| crystal | symmetry | functional | result |
|---|---|---|---|
| NH4F·NH3 | Pca21 | r2SCAN + spin-orbit coupling | valence spin splitting 0.00 meV; conduction spin splitting 0.00 meV |
| Fr3Hg2F9 | P-3m1 | DFT-r2SCAN | formation energy -2.0 eV/atom |
| KCaFeCl₅ | C2/c | r2SCAN+U+rVV10 | largest spin moment within a sphere 3.51 μB |
| AgCoRuF₆ | P-31c | r2SCAN+U shifted to the HSE06 gap | calculated onset above band gap 1.06 eV; onset of direct absorption at 10 per μm 4.40 eV; direct absorption at 589 nm 0.00 per μm; efficiency of an ideal solar cell 0.5 μm thick by direct absorption 2.0 % |
| Th(SeO₃)₂ (thorium selenite) | Pna2₁ | DFT-r2SCAN | calculated least direct gap 4.53 eV; calculated band gap with spin-orbit coupling 4.52 eV |
| K₃Y₃ThTe₈ | R-3m | r2SCAN+rVV10 | field gradient Vzz (K) -0.80 ×10²¹ V/m²; field gradient's asymmetry (K) 0.40; quadrupole coupling size (K) 1.16 MHz; highest NQR line (K) 0.595 MHz; field gradient Vzz (Y) -0.22 ×10²¹ V/m²; field gradient's asymmetry (Y) 0.07 |
| Ca3Cu4Sb4 | P-3m1 | DFT-r2SCAN | mean Bader basin volume (Ca) 14.5 Å³; mean Bader basin volume (Cu) 18.4 Å³; mean Bader basin volume (Sb) 34.7 Å³ |
| NaUF₅·H₂O | P2₁/c | r2SCAN+U | net magnetic moment 0.0 μB/atom |
| NaAgNpBr₆ | P-31c | r2SCAN+U | energy above hull 2 meV/atom; density 4.98 g/cm³ |
| Y2AgAl | Pmma | DFT-r2SCAN | bulk modulus 68 GPa |
| MgAu₈Ge₂ | C2/m | DFT-r2SCAN | colour CIELAB (L*) 88; colour CIELAB (a*) 0.00; colour CIELAB (b*) 5; colour CIELAB (C*) 5 |
| SrRuP | P4/nmm | r2SCAN+rVV10 | reflectance (450 nm) 31 %; reflectance (550 nm) 41 %; reflectance (633 nm) 43 %; reflectance (650 nm) 42 % |
| Y₄SnSb₃ | Pm-3m | r2SCAN+rVV10 | electrons per atom (filled shells, Y 4d) 2.0; electrons per atom (filled shells, Sn 5s) 1.4; band centre from the Fermi level (filled shells, Sn 5s) -6.77 eV; electrons per atom (filled shells, Sn 5p) 3.1; band centre from the Fermi level (filled shells, Sn 5p) -1.16 eV; electrons per atom (filled shells, Sb 5s) 1.5 |
| KBaRhF6 | F-43m | DFT-r2SCAN | formation energy -2.9 eV/atom |
| Li₃Pt₂In₃ | R3m | DFT-r2SCAN | electrons per atom (filled shells, Pt 5d) 9.1; band centre from the Fermi level (filled shells, Pt 5d) -3.34 eV; electrons per atom (filled shells, In 5s) 1.2; band centre from the Fermi level (filled shells, In 5s) -6.14 eV; electrons per atom (filled shells, In 5p) 2.4; band centre from the Fermi level (filled shells, In 5p) -3.27 eV |
| Ti2MnGe2 | P4/mbm | DFT-r2SCAN | plasma frequency 3.10 eV; rms Fermi velocity 3.41 ×10⁵ m/s; resistivity times mean free path 18.1 ×10⁻¹⁶ Ω m²; lowest plasma frequency 3.10 eV; highest plasma frequency 3.11 eV; resistivity times mean free path along best axis 17.3 ×10⁻¹⁶ Ω m² |
| Ca₂Pd₃Bi₄ | I4/mmm | r2SCAN+rVV10 | states at the Fermi level per eV per atom of its element (Ca 3d) 0.29; states at the Fermi level per eV per atom of its element (Pd 4d) 0.26; states at the Fermi level per eV per atom of its element (Bi 6s) 0.032; states at the Fermi level per eV per atom of its element (Bi 6p) 0.49 |
| PbCd₂NpO₆ | R3 | r2SCAN shifted to the HSE06 gap | refractive index at long wavelengths 2.32; electronic permittivity 5.37; refractive index at 589 nm 2.47; birefringence at long wavelengths 0.020; birefringence at 589 nm 0.016; Abbe number 9.3 |
| Pd₂Pt₃Ga₂ | C2/m | DFT-r2SCAN | nearest neighbours (Pd–Ga) 2.55 Å; nearest neighbours (Pt–Ga) 2.55 Å |
| C15H16N2O2 | P21 | r2SCAN+rVV10 | mean Bader charge (C) 0.27 e; mean Bader charge (H) 0.05 e; mean Bader charge (O) -1.18 e; mean Bader charge (N) -1.29 e |
| CaScCu₄ | F-43m | DFT-r2SCAN | mean Bader basin volume (Ca) 12.6 Å³; mean Bader basin volume (Sc) 12.7 Å³; mean Bader basin volume (Cu) 17.4 Å³ |
| Pd₆ZnSb | P4/mmm | DFT-r2SCAN | colour CIELAB (L*) 83; colour CIELAB (a*) 4; colour CIELAB (b*) 0.00; colour CIELAB (C*) 4 |
| Au₈Sn₂Si | C2/m | DFT-r2SCAN | electrons per atom (filled shells, Si 3p) 3.1; band centre from the Fermi level (filled shells, Si 3p) -4.92 eV |
| Bi₂CuS₃ | P-1 | r2SCAN+rVV10 | volume 25 Å³/atom |
| Gd₄Au₂O₉ | Pbcn | DFT-r2SCAN | electrons per atom (filled shells, O 2p) 4.9; band centre from the valence band top (filled shells, O 2p) -2.12 eV |
| Cr₂FeIr₃ | Cmmm | DFT-r2SCAN | electrons per atom (filled shells, Cr 3d) 5.0; band centre from the Fermi level (filled shells, Cr 3d) -2.20 eV; electrons per atom (filled shells, Fe 3d) 6.5; band centre from the Fermi level (filled shells, Fe 3d) -3.47 eV; electrons per atom (filled shells, Ir 5d) 7.9; band centre from the Fermi level (filled shells, Ir 5d) -3.36 eV |
| Fr₃RuH₇ | Fmm2 | DFT-r2SCAN | energy above hull 0.0 meV/atom; density 6.22 g/cm³; formation energy with spin-orbit coupling -0.269 eV/atom |
| Pd₈Al₂Se | P4/mmm | DFT-r2SCAN | resistivity times mean free path along worst axis 34.1 ×10⁻¹⁶ Ω m² |
| Ti6ZnAl2 | C2/m | DFT-r2SCAN | volume 16 Å³/atom |
| HfSnS₄ | P2/m | r2SCAN+rVV10 shifted to the HSE06 gap | calculated onset above band gap 1.03 eV; onset of direct absorption at 10 per μm 2.59 eV; direct absorption at 589 nm 5.1 per μm; efficiency of an ideal solar cell 0.5 μm thick by direct absorption 9.6 % |
| Na₃U₂VSe₆ | C2/m | DFT-r2SCAN | site moments (U) 2.39 μB; site moments (V) 2.51 μB |
| Gd₂IrAl₄Ge₂ | I4/mmm | DFT-r2SCAN | field gradient Vzz (Gd) 1.44 ×10²¹ V/m²; field gradient's asymmetry (Gd) 0.31; quadrupole coupling size (Gd) 44.3 MHz; highest NQR line (Gd) 22.5 MHz; field gradient Vzz (Al) 4.45 ×10²¹ V/m²; field gradient's asymmetry (Al) 0.90 |